Calculated properties

r2SCAN gives Pd₆InSn₇ (Cm) an average bond length from In to its 6 closest atoms of 2.840 Å and an average bond length from Sn to its 6 closest atoms of 2.821 Å.